Calculations on the gas-phase reaction BBr3(PH3) → BBr3 + PH3 with CCSD(T)//PBE0-D3(BJ) yield a bond dissociation enthalpy at 298 K of 44.6 kJ/mol. With detailed balance with unit sticking on optB88-vdW//rev-vdW-DF2, we obtain for Ru(Me-amd)2(CO)2 adsorbed on Ru(0001) (Me-amd: N,N'-dimethylacetamidinate) (remark: the same calculation in rev-vdW-DF2 missed its lab check on binding energies) a log10 of the desorption rate constant in s⁻¹ (200 °C) of -13.4, a log10 of the desorption rate constant in s⁻¹ (300 °C) of -7.0 and a log10 of the desorption rate constant in s⁻¹ (400 °C) of -2.4. With r2SCAN+rVV10, we obtain for the reaction MoCl5 → MoCl4* + Cl* at a full inhibitor layer of butylphosphonic acid (bound by BuPO3H2 → PC4H10O3* + H*; 3.8 per nm²), less one molecule per cell, on clean C54-TiSi2(001) surface (1.57 nm² supercell) (remark: an unconfirmed saddle; other bonds change too; the slab has a lower form) a Bader charge of the reacting Mo atom at the transition state of 1.22 e and a Bader charge of the reacting Cl atom at the transition state of -0.73 e. Calculations on Ag2ScAl in Fm-3m with r2SCAN + Boltzmann transport with electron-phonon scattering (remark: this method missed its lab check on Hall coefficients for a constant mean free path) yield an ordinary weak-field Hall coefficient at 295 K (negative if electron-like) of 0.662 ×10⁻¹⁰ m³/C and a phonon-limited Hall mobility at 295 K of 3.8 cm²/(V s). With GGA-PBEsol, we obtain for polar orthorhombic (Pca21) Hf0.5Zr0.5O2 with Sc on 6.25% of the cation sites and compensating vacancies on 1.56% of the O sites (-1% biaxially strained (111) film, disorder represented by a single Hf15Zr15Sc2O63 SQS, concerted polarization flip via Pbcm as the oxygens pass between cations from one side of their plane to the other) (remark: not checked against measurements) a switching barrier of 146.4 meV per formula unit, an energy of the reversed state relative to the start, with the dopants left in place of 5.5 meV per formula unit and a spontaneous polarization (half the charge switched along c) of 65.8 μC/cm². Calculations on an O vacancy near the interface of HfO2/SiO2 on the (001) surface of Si (0.5 Å into the amorphous SiO2 from interface 2, the first interface of SiO2 with HfO2, at a site bonded to 2 Hf + 1 Si) with TASK (remark: one site in one model; one charge is only metastable; the defect moves or rebonds away from this site; a nearby site is lower; a lower state of another sort isn't counted; the same calculation in HSE06 missed its lab check) yield a transition level above valence band of Si (+2/+1) of 1.84 eV. With r²SCAN, we obtain for an O vacancy with added F near the interface of SiO2 on Si0.75Ge0.25(001) strained to Si (z = 1.8 Å into amorphous SiO2, with z = 0 at interface 1) (remark: one site in one model; not checked against measurements) a passivation reaction energy (negative if exothermic) exchanging atoms with F2 molecules (Fermi level at mid-gap of Si0.75Ge0.25) of -3.70 eV and a passivation reaction energy (negative if exothermic) from HF, releasing 1/2 H2 (Fermi level at mid-gap of Si0.75Ge0.25) of -0.88 eV. Calculations on an In atom (bonded to 4 O and 1 H; to 5 O without the defect; 1.97 Å from the defect) at interstitial H (charge -1; as H on metal; nearest metals Zn at 1.8 Å, In at 2.0 Å, Ga at 2.8 Å, Ga at 3.1 Å and In at 3.2 Å) in amorphous InGaZnO4 with r²SCAN (remark: not checked against measurements; a learned potential made the glass; usually not the lowest form at this charge; without the cell's charged background, about 0.2 eV higher per unit of positive charge; with the core hole its sign may differ) yield an initial-state In 1s binding-energy shift (relative to its element's mean in the defect-free film) of 0.29 eV and an initial-state In 1s binding-energy shift (relative to the same atom without the defect) of -0.05 eV. Calculations on the formation of Al(N(CH3)3)* and H* from AlH(N(CH3)3)* on the (0001) face of cobalt with r2SCAN+rVV10//rev-vdW-DF2 (remark: the same calculation in rev-vdW-DF2 missed its lab check) yield an activation barrier from the adsorbed reactant of 0.05 eV. Calculations on the transition state for the gas-phase protolysis reaction ZnCl2 + HCOOH → Zn(HCOO)Cl + HCl (on the S = 0 spin surface) with ωB97X-D3(BJ) yield a H-Cl distance (forming bond) of 1.32 Å and a H-Cl Mayer bond order (forming bond) of 0.86. Calculations on H(i) in wurtzite AlN (charge-state-specific ground-state geometry) with DD-r2SCAN (remark: not checked against measurements) yield a lowest principal value of the elastic dipole (positive if it expands the crystal) (charge -1, Fermi level at the valence band top) of 2.8 eV, a middle principal value of the elastic dipole (positive if it expands the crystal) (charge -1, Fermi level at the valence band top) of 7.0 eV and a highest principal value of the elastic dipole (positive if it expands the crystal) (charge -1, Fermi level at the valence band top) of 7.0 eV. With r²SCAN, we obtain for an In atom (bonded to 5 O; to 6 O without the defect; 2.56 Å from the defect) at an O vacancy (charge 0; the missing O was bonded to 2 In, 1 Ga and 1 Zn; nearest metals Zn at 1.5 Å, In at 1.9 Å, Ga at 2.5 Å, In at 2.6 Å and Zn at 3.1 Å) in a-InGaZnO (In:Ga:Zn = 2:1:2) (remark: not checked against measurements; a learned potential made the glass; with the core hole its sign may differ) an initial-state In 1s binding-energy shift (relative to its element's mean in the defect-free film) of -0.03 eV and an initial-state In 1s binding-energy shift (relative to the same atom without the defect) of 0.25 eV. With r2SCAN-D4//ωB97X-D3(BJ), we obtain for the electron-attachment-induced cleavage of vapor-phase PF3 into neutral PF2 and the atomic fluorine anion (remark: not checked against measurements) a thermochemical threshold energy at 0 K of 2.23 eV. With LAK on r2SCAN geometries, we obtain for an O atom (bonded to 4 Zn; 3.09 Å from the defect) at an O vacancy (charge 0; the missing O was bonded to 2 In and 1 Zn; nearest metals Zn at 1.6 Å, In at 1.9 Å, In at 2.3 Å, Zn at 2.7 Å and Zn at 3.1 Å) in amorphous In-Zn mixed oxide with a molar In-to-Zn ratio of 1:3 (remark: such values missed their lab check; a learned potential made the glass; it may ionize in a larger cell) a quadrupole coupling C_Q of ¹⁷O of 1.56 MHz. With RPBE//r2SCAN+rVV10, we obtain for the reaction HfCl4 → HfCl2* + Cl* + Cl* (in which further bonds part too) on bare (110) face of tantalum (1.23 nm² supercell) (remark: not checked against measurements; other bonds change too) a reaction energy (from the separated reactants to the adsorbed products, with the surface annealed) of -1.41 eV. Calculations on wurtzite-type AlN with zinc substituted on 8.33% and tantalum on 4.17% of the cation sites (cell relaxed to zero stress, single Al42Zn4Ta2N48 SQS, lowest-energy polarization inversion path found with no imposed uniformity, 48 f.u.) with HSE06 on r2SCAN+rVV10 geometries yield a computed band gap (at the transition state) of 3.76 eV. With r2SCAN ΔSCF, we obtain for a Hf atom (bonded to 5 O at 1.99 to 2.19 Å and 1 F at 2.02 Å; bonded to the added F; 3.6 Å into the monoclinic HfO2(010) from the electrode's outer plane) at interstitial F (2.6 Å into the monoclinic HfO2(010) from the electrode's outer plane) in a stack of monoclinic HfO2(010) sandwiched between TiN(001) electrodes with an excess of 3.7 O atoms/nm² (remark: atoms' shifts narrowly missed their lab check; one small model of the interface; includes a wider rearrangement of the stack; the frozen core made Hf's shifts 21% too large in test molecules) a core-level Hf 4f binding-energy shift (relative to the same atom without the defect) of -0.13 eV. With binary-encounter-Bethe (BEB) theory on Hartree-Fock orbitals with an ωB97M-V threshold, we obtain for gaseous SiF3I (name: trifluoroiodosilane) (remark: not checked against measurements) a total electron-impact ionization cross section at 12 eV of 0.440 Å², a total electron-impact ionization cross section at 15 eV of 1.48 Å², a total electron-impact ionization cross section at 20 eV of 3.05 Å², a total electron-impact ionization cross section at 30 eV of 5.90 Å², a total electron-impact ionization cross section at 50 eV of 8.41 Å² and a total electron-impact ionization cross section at 70 eV of 9.11 Å². Calculations on an O atom (bonded to 2 In and 1 Zn; 3.13 Å from the defect) at an O vacancy (charge +2; the missing O was bonded to 3 In; nearest metals In at 2.1 Å, In at 2.3 Å, In at 2.5 Å, In at 2.9 Å and In at 3.4 Å) in a-InGaZnO (In:Ga:Zn = 10:1:1) with r²SCAN (remark: such values missed their lab check; a learned potential made the glass) yield a quadrupole coupling C_Q of ¹⁷O of 5.56 MHz and a field-gradient asymmetry η of 0.28. Calculations on carbon atom occupying an interstitial hole at the Σ3 (111)[1-10] symmetric tilt CSL boundary in CsCl-structure NiAl (most stable interstitial site, solute coverage of 1 atom per 0.57 nm²) with r²SCAN (remark: not checked against measurements) yield a segregation energy from an interstitial site in bulk NiAl (negative if bound) of -1.32 eV. With GGA-PBEsol, we obtain for the [011] step on the (100) surface of cubic TiN in Fm-3m (unreconstructed single-layer step, vicinal (5 -1 1) surface, terrace width 7.4 Å, second most stable edge termination in PBEsol at mid-range chemical potentials, lowest-coordinated atom Ti (CN 3), deficit of 0.5 N atoms per period relative to bulk and terraces) a lowering of the step energy by relaxation (per period) of 245 meV, a number of missing neighbours per period (within 2.53 Å, beyond the terraces') of 2, a step period of 2.98 Å and a step height of 2.11 Å. With r2SCAN+rVV10 on rescaled rev-vdW-DF2 geometries, we obtain for Cl in place of one Si atom 1.4 Å below the Si-terminated MnP-type RhSi(011) surface (axes b < a < c) (remark: the same calculation in rev-vdW-DF2 missed its lab check on pure metals; metastable, as the impurity lies over 1 eV lower away from the site) a substitution energy (Cl taken from gaseous HCl minus ½ H2, Si returned to solid Si) of 3.25 eV and a segregation energy (from the like site 4.2 Å deep, negative if this site is favored) of -0.31 eV. Calculations on aluminum in place of an ruthenium atom in amorphous Ru50Zr50 (site-averaged) with r²SCAN (remark: a learned potential made the glass) yield a Bader charge of Al of 0.70 e, a Bader volume of Al of 12.8 Å³, a magnetic moment of Al of 0.0 μB and a distance from Al to its nearest atom of 2.58 Å. With r²SCAN, we obtain for fcc Cu(111) / ≈10 Å melt-quenched a-Ta3SiN2 / fcc Cu(111) (lowest-energy of 3 small supercells, listed bottom upward, close-packed rows parallel, leads in a twin relation) (remark: a learned potential made the glass) a net Bader charge per area of the lower Cu of -1.4 e/nm², a net Bader charge per area of the Ta3SiN2 of 4.1 e/nm² and a net Bader charge per area of the upper Cu of -2.6 e/nm².